Simulation summary

rutile TiO2 with 2 Y for Ti and 1 O vacancy in 24 formula units, lowest arrangement found, stress-free, space group P1, the ideal rutile cell's axes a ≤ b by PBEsol on r2SCAN+rVV10 geometries (remark: not checked against measurements; the rutile cell can't hold a distortion that may lower it) => mean Ti Born charge Z* parallel to a 5.71 e, bb component of the Born effective charge tensor averaged over Ti sites 5.71 e, mean Born effective charge Z*cc of Ti 6.95 e, mean Y Born charge Z* parallel to a 4.20 e, bb component of the Born effective charge tensor averaged over Y sites 4.39 e, mean Born effective charge Z*cc of Y 4.90 e